At the r²SCAN on r²SCAN+rVV10 geometries level, a C atom (bonded to 2 H, O and C; one of 5 alike) of gaseous pentaethoxotantalum (Ta(OEt)5) (isolated gas-phase molecule) shows a ground-state q_Bader(C) of 0.54 e, a final-state Bader charge of C, including the core-hole charge of -0.51 e and a range (max − min) of C 1s shifts over like atoms in the initial-state approximation of 0.06 eV.

At the r²SCAN on r²SCAN+rVV10 geometries level, a C atom (in C6H6N; bonded to N and 2 C) of the adsorbed product of the step OH* + aniline → NHPh* + H2O on hydroxylated α-Al₂O₃(0001) slab carrying 15.3 bridging OH groups per square nanometer of surface (surface coverage 0.73 nm⁻²) (remark: the product may have lower forms) shows a ground-state q_Bader(C) of 0.44 e, a final-state Bader charge of C, including the core-hole charge of -0.85 e and a core-hole-induced increase in the adsorbate's Bader electron count (overestimates CT) of 0.15.

At the r²SCAN on r²SCAN+rVV10 geometries level, a C atom (bonded to 3 H and C; 2.5 Å above the adsorbate-free surface's top heavy atom; one of 2 alike) of intact adsorbed AlEt3 on O-covered Mo(110) (0.50 ML, threefold sites, 2×1) (surface coverage 0.89 nm⁻²) (remark: at best metastable, as a reacted form is lower) shows a ground-state q_Bader(C) of 0.01 e, a final-state Bader charge of C, including the core-hole charge of -1.10 e and a core-hole-induced increase in the adsorbate's Bader electron count (overestimates CT) of 0.41.

At the r²SCAN on r²SCAN+rVV10 geometries level, a C atom (in C2H6N; bonded to 3 H and N; one of 2 alike) of the adsorbed product of the step SiMe2(NMe2)2 → SiMe2(NMe2)* + NMe2* on bare TiN(100) (coverage 0.86 per nm²) (remark: the product may have lower forms) shows a ground-state q_Bader(C) of 0.41 e.

At the r²SCAN on r²SCAN+rVV10 geometries level, a C atom (in C2H3O; bonded to 3 H and C) of reacted acetic acid (split into C2H3O (on N and Si) and OH (on Si)) on bare (0001) β-Si₃N₄ (surface coverage 0.67 nm⁻²) (remark: the surface is metastable, as it has a lower form; other products may be lower) shows a ground-state q_Bader(C) of 0.02 e, a final-state Bader charge of C, including the core-hole charge of -1.11 e and a core-hole-induced increase in the adsorbate's Bader electron count (overestimates CT) of 0.33.

According to r²SCAN on r²SCAN+rVV10 geometries, a C atom (in CH3Ga; bonded to 3 H and Ga) of reacted GaMe3 (split into CH3Ga (on Ni and Si) and 2 × CH3 (on Si)) on clean NiSi(010) surface (indexed in Pnma with b as the shortest axis) (surface coverage 0.89 nm⁻²) (remark: the thin slab distorts; the surface is metastable, as it has a lower form; other products may be lower) has a ground-state q_Bader(C) of -0.45 e, a final-state Bader charge of C, including the core-hole charge of -1.21 e and a core-hole-induced increase in the adsorbate's Bader electron count (overestimates CT) of 0.73.

According to DFT (r2SCAN), the C self-interstitial in 4H-silicon carbide (4H polytype, charge -2, on the C site with 4 Si at 1.89 Å, atom: C with 1 C at 1.47 Å and 4 Si at 1.70 to 2.24 Å, part of the defect) has a C Bader charge q (ground state) of -1.92 e.

At the r²SCAN on r²SCAN+rVV10 geometries level, a C atom (in C3H6O2; bonded to 3 H and C) of reacted EtCOOH (turned into C4H9O2 (with CH3 from the slab, on Si)) on amorphous SiO₂ with 4.1 Si-CH₃ groups/nm² (surface coverage 0.69 nm⁻²) (remark: one small patch, and a learned potential made the glass; other products may be lower) shows a ground-state q_Bader(C) of -0.01 e, a final-state Bader charge of C, including the core-hole charge of -1.12 e and a core-hole-induced increase in the adsorbate's Bader electron count (overestimates CT) of 0.12.

At the r²SCAN on r²SCAN+rVV10 geometries level, a C atom (bonded to 3 H and C; one of 4 alike) of intact adsorbed SiH3(NiPr2) on bare (0001)-oriented ruthenium surface (surface coverage 0.99 nm⁻²) (remark: at best metastable, as a reacted form is lower) shows a ground-state q_Bader(C) of -0.01 e, a final-state Bader charge of C, including the core-hole charge of -1.14 e, a core-hole-induced increase in the adsorbate's Bader electron count (overestimates CT) of 0.38 and a range (max − min) of C 1s shifts over like atoms in the initial-state approximation of 0.25 eV.

At the r²SCAN on r²SCAN+rVV10 geometries level, a C atom (in C9H21O6Ti; bonded to 3 H and C; one of 6 alike) of the adsorbed product of the step O-Ti(OiPr)3* + O3 → O-Ti(OiPr)2(OCMe2-OOOH)* (earlier: Ti(OiPr)4 binds at O-H and loses OiPr as iPrOH) on TiO₂(001) (anatase, hydroxylated, terminal OH at 4.7 nm⁻²) (surface coverage 0.78 nm⁻²) (remark: the real surface's full reconstruction is left out; the product may have lower forms) shows a ground-state q_Bader(C) of 0.03 e, a final-state Bader charge of C, including the core-hole charge of -1.09 e, a core-hole-induced increase in the adsorbate's Bader electron count (overestimates CT) of 0.14 and a range (max − min) of C 1s shifts over like atoms in the initial-state approximation of 0.56 eV.

At the r²SCAN on r²SCAN+rVV10 geometries level, a C atom (bonded to 3 F and C; one of 2 alike) of intact adsorbed hexafluoroacetylacetone (enol) on NiAl(110) (clean surface) (surface coverage 1.08 nm⁻²) shows a ground-state q_Bader(C) of 1.83 e, a final-state Bader charge of C, including the core-hole charge of 0.83 e, a core-hole-induced increase in the adsorbate's Bader electron count (overestimates CT) of 0.63 and a range (max − min) of C 1s shifts over like atoms in the initial-state approximation of 0.17 eV.

According to r²SCAN on r²SCAN+rVV10 geometries, a C atom (in C9H24HfN3; bonded to 2 H, N and C; one of 3 alike) of the adsorbed product of the step N-H* + Hf(NEtMe)4 → N-Hf(NEtMe)3* + HNEtMe on AlN(10-10) slab with each top Al terminated by a single NH₂ and each top N by a single H (surface coverage 1.08 nm⁻²) (remark: the product may have lower forms) has a ground-state q_Bader(C) of 0.41 e, a final-state Bader charge of C, including the core-hole charge of -0.73 e, a core-hole-induced increase in the adsorbate's Bader electron count (overestimates CT) of 0.12 and a range (max − min) of C 1s shifts over like atoms in the initial-state approximation of 0.08 eV.

At the r²SCAN on r²SCAN+rVV10 geometries level, a C atom (bonded to O and 2 C) of intact adsorbed hexafluoroacetylacetone (enol) on surface-hydroxylated m-HfO₂(-111) (2.3 OH_t and 2.3 OH_br per nm²) (surface coverage 0.76 nm⁻²) (remark: at best metastable, as a reacted form is lower; a bond of the surface opens) shows a ground-state q_Bader(C) of 0.61 e, a final-state Bader charge of C, including the core-hole charge of -0.42 e and a core-hole-induced increase in the adsorbate's Bader electron count (overestimates CT) of 0.21.

According to r²SCAN on r²SCAN+rVV10 geometries, a C atom (bonded to H and 2 C; one of 4 alike) of intact adsorbed RuCp2 on pristine (001) facet of C54-type TiSi₂ (surface coverage 0.64 nm⁻²) (remark: the thin slab distorts; the surface is metastable, as it has a lower form; partly dissociated, with a bond stretched by over 18%; a charge-transfer final state, so the main line may lie higher) has a final-state Bader charge of C, including the core-hole charge of -1.24 e and a core-hole-induced increase in the adsorbate's Bader electron count (overestimates CT) of 0.73.

According to r²SCAN on r²SCAN+rVV10 geometries, a C atom (bonded to H, 2 C and Hf; one of 10 alike) of gaseous dichlorobis(cyclopentadienyl)hafnium (HfCp2Cl2) (isolated gas-phase molecule) has a ground-state q_Bader(C) of -0.17 e, a final-state Bader charge of C, including the core-hole charge of -1.27 e and a range (max − min) of C 1s shifts over like atoms in the initial-state approximation of 0.26 eV.

At the r²SCAN on r²SCAN+rVV10 geometries level, a C atom (in C2H4O; bonded to H, O and C, and to Si of the surface) of reacted MeCHO (inserted into a surface Si-Si bond) on (OH + H)/Si(100)-(2×1) (one pair per dimer, all OH on one side of the row) (surface coverage 0.85 nm⁻²) (remark: other products may be lower) shows a ground-state q_Bader(C) of -0.14 e, a final-state Bader charge of C, including the core-hole charge of -0.82 e and a core-hole-induced increase in the adsorbate's Bader electron count (overestimates CT) of 0.36.

At the r²SCAN on r²SCAN+rVV10 geometries level, a C atom (in C3H9Si; bonded to 3 H and Si; C-Si 1.86 Å; one of 2 alike) of the adsorbed product of the step SiMe3(NMe2) → SiMe3* + NMe2* on bare bixbyite In2O3(111) (coverage 0.56 per nm²) (remark: the product may have lower forms) shows a ground-state q_Bader(C) of -0.78 e, a final-state Bader charge of C, including the core-hole charge of -1.43 e and a core-hole-induced increase in the adsorbate's Bader electron count (overestimates CT) of 0.10.

At the r²SCAN on r²SCAN+rVV10 geometries level, a C atom (bonded to 3 H and C; one of 4 alike) of intact adsorbed Si(OEt)4 on bare (111)-oriented iridium surface (surface coverage 0.98 nm⁻²) shows a ground-state q_Bader(C) of -0.06 e, a final-state Bader charge of C, including the core-hole charge of -1.14 e, a core-hole-induced increase in the adsorbate's Bader electron count (overestimates CT) of 0.32 and a range (max − min) of C 1s shifts over like atoms in the initial-state approximation of 0.22 eV.

At the r²SCAN on r²SCAN+rVV10 geometries level, a C atom (in C2H5; bonded to 3 H and C) of reacted AlEt3 (split into C4H10Al (on O) and C2H5 (on Ga)) on bare a-InGaZnO₄ surface (surface coverage 0.86 nm⁻²) (remark: one small patch, and a learned potential made the glass; other products may be lower) shows a ground-state q_Bader(C) of 0.01 e, a final-state Bader charge of C, including the core-hole charge of -1.08 e and a core-hole-induced increase in the adsorbate's Bader electron count (overestimates CT) of 0.20.

At the r²SCAN on r²SCAN+rVV10 geometries level, a C atom (bonded to 3 H and N; C-N 1.44 Å; one of 2 alike) of intact adsorbed Ti(NMe2)4 on RuAl(110) (clean surface) (surface coverage 1.00 nm⁻²) shows a ground-state q_Bader(C) of 0.37 e, a final-state Bader charge of C, including the core-hole charge of -0.74 e and a core-hole-induced increase in the adsorbate's Bader electron count (overestimates CT) of 0.60.

According to r²SCAN on r²SCAN+rVV10 geometries, a C atom (in C4H4S; bonded to H and C, and to 2 Rh of the surface) of reacted thiophene (rearranged) on bare (111)-oriented rhodium surface (surface coverage 1.01 nm⁻²) (remark: other products may be lower) has a ground-state q_Bader(C) of -0.16 e, a final-state Bader charge of C, including the core-hole charge of -1.00 e and a core-hole-induced increase in the adsorbate's Bader electron count (overestimates CT) of 1.10.

According to r²SCAN on r²SCAN+rVV10 geometries, a C atom (in C8H13Pt; bonded to H and 2 C, and to 2 W of the surface; one of 2 alike) of reacted Pt(MeCp)Me3 (split into C8H13Pt (on W) and CH3 (on W)) on bare (110)-oriented tungsten surface (surface coverage 0.88 nm⁻²) (remark: other products may be lower) has a ground-state q_Bader(C) of -0.40 e, a final-state Bader charge of C, including the core-hole charge of -1.20 e, a core-hole-induced increase in the adsorbate's Bader electron count (overestimates CT) of 0.83 and a range (max − min) of C 1s shifts over like atoms in the initial-state approximation of 0.08 eV.

According to r²SCAN on r²SCAN+rVV10 geometries, a C atom (in C5H7O2; bonded to 3 H and C; one of 2 alike) of reacted acetylacetone (enol) (split into C5H7O2 (on Zr) and H (on O)) on bare, unpassivated (-111) surface of the monoclinic polymorph of ZrO₂ (surface coverage 0.75 nm⁻²) (remark: other products may be lower) has a ground-state q_Bader(C) of -0.04 e, a final-state Bader charge of C, including the core-hole charge of -1.14 e and a core-hole-induced increase in the adsorbate's Bader electron count (overestimates CT) of 0.13.

At the r²SCAN on r²SCAN+rVV10 geometries level, a C atom (bonded to 3 H and C; one of 4 alike) of gaseous diisopropylzinc (Zn(iPr)2) (isolated gas-phase molecule) shows a ground-state q_Bader(C) of 0.02 e and a final-state Bader charge of C, including the core-hole charge of -1.06 e.